[HSE] tetragonal Cd2Mg2S2TeSe (space group P4/mmm, #123): ΔH_mix relative to MgCdSSe (P4/mmm) and MgCdSTe (P4/mmm) = 16.72 meV per atom